First-principles data

1. bare (0001) face of ruthenium, (benzene)(1,3-cyclohexadiene)ruthenium adsorbed on a full inhibitor layer of acetic acid (bound by AcOH → C2H3O2* + ½ H2; 7.6 per nm²), 1.57 nm² cell: r2SCAN+rVV10 (remark: not checked against measurements) E_ads of the molecule (negative = bound) -0.43 eV